Formula & Symmetry & Functional & Heat of formation [eV atom⁻¹] \\
\hline
Zn4Ni4As4H & Cm & r²SCAN & -0.1 \\
Cu2GeI4 & R-3m & r2SCAN+rVV10 & -0.2 \\